At the ωB97M-V//r²SCAN+rVV10 level, the etch reaction ZnF2(s) + pyridine(g) → ZnF2(py)(g) (py = pyridine) of bulk ZnF2 crystal in P42/mnm (remark: only r2SCAN+rVV10 has a lab check's verdict) shows an overall reaction energy per atom removed of 1.58 eV.
According to PBEsol on r²SCAN geometries, Si diffusion via vacancies in hexagonal V2AlC (vanadium aluminum carbide) in P63/mmc (occupying the Al lattice site, associated with a missing Al atom) (remark: not checked against measurements) has a solute–vacancy binding enthalpy at 0 K (positive when the pair is bound) of 0.19 eV.
At the DFT-r2SCAN level, Sn-doped Σ5 (210)[001] symmetric tilt grain boundary in fcc Ir (with 1.21 solute atoms per square nanometre) (remark: this method missed its lab check) shows a segregation energy at the most favorable segregation site, referenced to the lowest-energy bulk Ir site (negative means segregation is favorable) of -1.01 eV.
According to r²SCAN-D4/SMD//B3LYP-D4, aqueous Ti–N bond cleavage by H2O2 (O–O bond intact) in the Ti(OH)3-NH2 cluster model of an oxidized titanium nitride surface (explicit solvation by 3 further H2O, 1 mol dm⁻³ etchant, mechanism in which the metal first coordinates the new ligand) (remark: this method missed its lab check; includes the metal's uptake of water; the metal may hold too few waters) has a free-energy change from the separated reactants to the third intermediate at 25 °C (scissile bond intact, incoming non-water group coordinated to the metal) of -74.7 kJ/mol, a TS4 Gibbs energy ΔG referenced to the separate reactants at 25 °C (Ti–N bond rupture) of -24.1 kJ/mol and a ΔG of the product complex vs. separated reactants (25 °C) of -70.6 kJ/mol.
At the rev-vdW-DF2 level, S_i within the layer of freestanding monolayer MoS2 (2H phase) under a biaxial tensile strain of 2% shows a thermodynamically stable charge state with the Fermi level at mid-gap of 0.00 e.
According to DFT-r2SCAN, the Cu-Ti complex formed by replacing two Al atoms with one Cu and one Ti in cubic Al (aluminum) in Fm-3m (108 atoms in the defect-free supercell) (remark: this method missed its lab check on indium's pairs in Cu and Ag; may not be converged with the k-mesh) has a maximum binding energy among the configurations examined (attraction positive) of 0.033 eV.
According to ωB97M-V//ωB97X-D3(BJ), gaseous La(iPr-fmd)2⁻ (anion of: bis(N,N'-diisopropylformamidinato)lanthanum) has a spin multiplicity of the lowest electronic state of 1.
According to DFT-r2SCAN, substitutional Ti solute on the Rh site at a coherent (111) twin boundary in cubic Rh (rhodium metal) in Fm-3m has a Bader charge of Ti at the site nearest the fault plane of 1.54 e, a nearest-neighbour distance of Ti at the site closest to the fault plane of 2.669 Å, a QTAIM charge of Ti at a site remote from the fault of 1.55 e, a d_NN(Ti) far from the fault of 2.669 Å and a relaxation volume far from the fault of 1.0 Å3.
According to LAK on r²SCAN geometries, the 32 In atoms in a-InGaZnO (In:Ga:Zn = 4:2:3) (pristine structure from quench run 2) (remark: such values missed their lab check, which had only other elements; a learned potential made the glass) has an avg. ¹¹⁵In QCC magnitude (C_Q, all sites) of 202 MHz, a ⟨abs(C_Q)⟩ of ¹¹⁵In over the 14 sites with 5 In–O bonds each of 201 MHz and a ⟨abs(C_Q)⟩ of ¹¹⁵In over the 16 sites with 6 In–O bonds each of 191 MHz.
At the B2GP-PLYP-D3(BJ)//ωB97X-D3(BJ) level, gaseous Ge(CH2Ph)Cl3 (name: (benzyl)trichlorogermane) (remark: not checked against measurements) shows a vertical IE of 9.06 eV, an adiabatic IP of 8.77 eV, an adiabatic EA of 1.34 eV and a vertical electron detachment energy of the anion of 3.15 eV.
According to transition-state theory on r²SCAN+rVV10, the reaction [C5H4N]* + Hf(OtBu)4 → OtBu* + [C5H4N]Hf(OtBu)3* (Hf(OtBu)4 = tetrakis(tert-butoxo)hafnium) at a full inhibitor layer of pyridine (bound by pyridine → C5H4N* + ½ H2; 4.7 per nm²), less one molecule per cell, on Cu(111) (clean surface) (cell footprint 1.48 nm², gas pressure set to 10 Pa) (remark: not checked against measurements; a surface atom is drawn up, over an unknown barrier; from a constrained structure, not a true saddle; the final products' energy is unknown; with estimated vibrations) has a log10(net TOF / s⁻¹) at 150 °C, without competing reactions of -32.2, a log10(net TOF / s⁻¹) at 250 °C, without competing reactions of -26.9 and a log10(net TOF / s⁻¹) at 350 °C, without competing reactions of -23.2.
According to harmonic transition-state theory on r²SCAN+rVV10//rev-vdW-DF2, the reaction Ta(N(CH3)2)3(NH3)* → Ta(N(CH3)2)3* + NH3* on N-terminated ε-TaN(10-11) (remark: the same calculation in rev-vdW-DF2 missed its lab check on barriers) has a log10 of the forward rate coefficient in s⁻¹ at 200 °C of 7.2, a log10 of the forward rate coefficient in s⁻¹ at 300 °C of 8.4, a log10 of the forward rate coefficient in s⁻¹ at 400 °C of 9.3 and a base-10 logarithm of the per-site reverse rate constant in s⁻¹ at 300 °C and unit coverages of -2.8.
According to RPBE//PBE0-D3(BJ), the gas-phase reaction SiF2(CH3)2 → SiF2(CH2)(CH3) + H (remark: not checked against measurements) has a molar enthalpy of reaction at 298 K of 404.7 kJ/mol.
Experimentally, Si (Fd-3m) has a defect level below the conduction band of 306.63 meV, or 0.30663 eV (for Se, double donor, 0/+, isolated substitutional, 1s(A1) ground state, absorption or photoconductivity) and a defect level below the conduction band of 0.3 eV (for Se, double donor, D0 to D+, DLTS). According to DFT-HSE06, a Se substitutional (Se_{Si}) in Si (silicon) (total magnetic moment 0 μB for q = +2 and 1 μB for q = +1) has a (2+/1+) CTL above the VBM of 0.53 eV and a (2+/1+) CTL below the CBM of 0.60 eV.
According to PBE0-D3(BJ)//ωB97X-D3(BJ), the gas-phase dissociative ionization e⁻ + Si(vinyl)Cl3 → Si(vinyl)Cl2⁺ + Cl + 2 e⁻ (remark: not checked against measurements) has a thermochemical threshold E_th(0 K) of 11.79 eV.
According to HSE06 on r²SCAN+rVV10 geometries, polar orthorhombic (Pca21) Hf0.5Zr0.5O2 with Mg on 9.38% of the cation sites and compensating vacancies on 4.69% of the O sites (stress-free, one quasi-random Zr15Hf14Mg3O61 cell, uniform polarization reversal through the tetragonal structure) (remark: not checked against measurements; the reversed state isn't stable) has a barrier for reaching the tetragonal structure of 8.6 meV per formula unit.
At the optB88-vdW//rev-vdW-DF2 level, the loss of one H atom from adsorbed CHCCHCCCH to the Ru(10-11) surface, leaving CHCCCHCC* and H* (remark: the same calculation in rev-vdW-DF2 missed its lab check) shows an intrinsic activation energy of the surface step, from the adsorbed reactant of 0.86 eV.
According to r²SCAN on r²SCAN+rVV10 geometries, a Br atom (bonded to Hf, and to W of the surface; one of 2 alike) of intact adsorbed HfBr4 on bare W(110) (coverage 0.88 per nm²) (remark: at best metastable, as a reacted form is lower) has a ground-state Bader charge of Br of -0.61 e, a final-state Bader charge of Br, including the core-hole charge of -0.04 e and an adsorbate's uptake of Bader electrons in response to core ionisation (overstates the charge transfer) of 0.64.
According to CCSD(T)//PBE0-D3(BJ), the gas-phase reaction [AlCl2(OAc)]2 → 2 AlCl2(OAc) (remark: not checked against measurements) has a dissociation enthalpy at 298 K of 145.7 kJ/mol.
According to r²SCAN+rVV10, MoO2Cl2 adsorbed on a full inhibitor layer of aniline (bound by aniline + OH* → C6H6N* + H2O; 4.2 per nm²), less one molecule per cell, on amorphous HfO2 with 6.7×10¹⁴ OH/cm² (lateral cell area: 1.19 nm²) (remark: one patch of a glass that a learned potential made; the adsorbed precursor has a lower state, perhaps behind a barrier) has a closest approach of the molecule's Mo to any surface O atom of 2.04 Å, a closest approach of the molecule's O to any surface Hf atom of 2.38 Å, a Mo height of the precursor above the pristine layer's top heavy atom of -4.0 Å and a net Bader charge of the adsorbed molecule of -0.22 e.
At the DFT-PBEsol level, Si at the [1-10] Σ19 (116) symmetric tilt grain boundary in bcc Mo (areal solute density 1/0.61 nm⁻²) (remark: only its sign in r2SCAN was checked against measurements) shows a solute-induced change in the work of separation per solute atom in the Rice-Wang model, lowest-energy site on either fracture surface (negative = embrittling) of -0.04 eV.
At the DFT-PBEsol level, the band of the Hf-Cl stretch of Cl bonded to Hf (one mode per cell) at the reacting site after the step N-H* + HfCl4 → N-HfCl3* + HCl on (10-10) face of AlN whose topmost Al atoms each carry one NH2 and whose topmost N atoms each carry one H (lateral cell size 0.9 nm²) (remark: the product may have lower forms) shows an avg. bond length (stretching bonds) of 2.346 Å.
According to LAK on r²SCAN geometries, a Ga atom (neighbours O at 1.81, 1.82, 1.83 and 1.87 Å; nearest metal In at 2.97 Å; 3.51 Å from the defect) at interstitial H (charge 0; as H on metal; nearest metals Zn at 1.7 Å, Ga at 2.1 Å, Zn at 2.8 Å, Ga at 3.2 Å and In at 3.4 Å) in a-InGaZnO4 model prepared by cooling at 3 K/ps (remark: a learned potential made the glass; the isotropic part lacks core polarization; this form is never the stable one in HSE06) has a ⁶⁹Ga isotropic hyperfine coupling constant of -20.3 MHz, a principal ⁶⁹Ga hyperfine coupling constant of smallest magnitude of -15.7 MHz, a ⁶⁹Ga hyperfine coupling A_yy (intermediate-magnitude principal value) of -22.5 MHz and a ⁶⁹Ga hyperfine coupling A_zz (largest-magnitude principal value) of -22.8 MHz.
According to DFT-HSE06, wurtzite Ga0.75Sc0.25N doped with 12.5% B on the cation sites (cell and ions relaxed to zero stress, one Ga30Sc12B6N48 SQS cell, single ferroelectric domain) (remark: not checked against measurements) has a C11 of 284 GPa, a C12 of 134 GPa, a C13 of 119 GPa, a C33 of 253 GPa and a C44 of 89 GPa.